DFT results

1. amorphous InGaZnO4 (cooled at 3 K/ps), H atom (of a hydroxyl; nearest O at 0.984 and 1.84 Å; its O has Zn at 1.97 Å (which has 4 O), Zn at 2.05 Å (4 O), In at 2.22 Å (5 O)) at an O vacancy holding two H (charge +2; as one H on metal and a hydroxyl; the missing O was bonded to 3 Ga; nearest metals Ga at 1.6 Å, Ga at 2.1 Å, Ga at 2.7 Å, Ga at 2.9 Å and In at 3.4 Å): LAK on r²SCAN geometries (remark: such values missed their lab check, which had only other elements; a learned potential made the glass; includes a lasting rearrangement of the glass) quadrupolar coupling C_Q(²H) 0.238 MHz, asymmetry η<sub>Q</sub> of the quadrupole coupling tensor 0.01